Simulation summary

Q: What does HSE06-D3(BJ)//r2SCAN+rVV10 give for the reaction O-[C4H12NSi]* + Hf(OtBu)4 → O-Hf(OtBu)3* + [C4H12NSi]OtBu (Hf(OtBu)4 = tetrakis(tert-butoxo)hafnium) at a full inhibitor layer of bis(dimethylamino)dimethylsilane (bound by SiMe2(NMe2)2 + H* → SiC4H12N* + C2H7N; 2.1 per nm²), less one molecule per cell, on amorphous SiO2 with 4.1 OH per nm² (1.45 nm² cell) (remark: not checked against measurements; from a constrained structure, not a true saddle; one patch of a glass that a learned potential made; the reference layer relaxed to a lower form; the slab has a lower form)?
A: The transition-state energy referenced to the reactants at infinite separation is 0.98 eV.